Simulation summary

Crystal	Space group	Theory	Mean Bader effective charge Q_B of Cu [e]	Mean Bader effective charge Q_B of Sn [e]	Mean Bader effective charge Q_B of F [e]
SnCu3F8	C222, #21	r2SCAN+U	1.03	2.81	-0.74